Simulation summary

Rb2CdF2Cl2 in I4/mmm by PBEsol => formation energy per atom -2.12 eV per atom
Hf2NbVN4 in Cm by r2SCAN+D3(BJ) (remark: doubtful: it includes the strain energy of another functional's geometry) => formation energy per atom -1.61 eV per atom
BaGeNi in #62 by HSE06 (remark: doubtful: it includes the strain energy of another functional's geometry) => formation energy per atom -0.52 eV per atom
Ta3NbRu4 in I4/mmm by PBEsol => formation energy per atom -0.26 eV per atom
RuTe6V3 in #148 by PBEsol (remark: not the ground state) => formation energy per atom -0.25 eV per atom
CdNaRbSeTe in #40 by PBEsol => formation energy per atom -0.84 eV per atom
AgAuCu4I4Br4 in Imm2 by r2SCAN => formation energy per atom -0.39 eV per atom
Y4AuAl3 in P4/mmm by r2SCAN => formation energy per atom -0.57 eV per atom
Au2BiPd2 in #127 by LDA (remark: doubtful: it includes the strain energy of another functional's geometry) => formation energy per atom -0.05 eV per atom
AlAu8 in #139 by BEEF-vdW (remark: doubtful: it includes the strain energy of another functional's geometry) => formation energy per atom -0.02 eV per atom
AlAs3In4P2 in #8 by LDA (remark: doubtful: it includes the strain energy of another functional's geometry) => formation energy per atom -0.27 eV per atom
Ba2CdO2S2Zn in #8 by r2SCAN (remark: doubtful: it includes the strain energy of another functional's geometry) => formation energy per atom -1.96 eV per atom